Calculated properties

formula, case, theory, remark, "log10 of the net turnover frequency in s⁻¹ at 150 °C, neglecting competing reactions", "log10 of the net turnover frequency in s⁻¹ at 250 °C, neglecting competing reactions", "log10 of the net turnover frequency in s⁻¹ at 350 °C, neglecting competing reactions"
amorphous SiO2 surface with an OH density of 4.1 nm⁻², "reaction [C7H17NO2Si]H* + HfCl4 → [C7H17NO2Si]HfCl3* + HCl at a full inhibitor layer of (3-aminopropyl)triethoxysilane (bound by APTES + H* → SiC7H18NO2* + C2H6O; 1.4 per nm²), less one molecule per cell,, 1.45 nm² cell, gas at 10 Pa", transition-state theory on HSE06-D3(BJ)//r2SCAN+rVV10, not checked against measurements; no saddle was found; one patch of a glass that a learned potential made; the products lie above the transition state; the slab has a lower form; with estimated vibrations, -15.3, -9.9, -6.2
"W (110), bare", "reaction AlMe2(OiPr) → AlMe(OiPr)* + Me* (AlMe2(OiPr) = isopropoxodimethylaluminium) at a full inhibitor layer of acetic acid (bound by AcOH → C2H3O2* + ½ H2; 7.4 per nm²), less one molecule per cell,, 1.48 nm² cell, gas at 10 Pa", transition-state theory on r2SCAN+rVV10, "not checked against measurements; from a constrained structure, not a true saddle; the inhibitors move aside, over an unknown barrier; with estimated vibrations", -12.6, -10.8, -9.5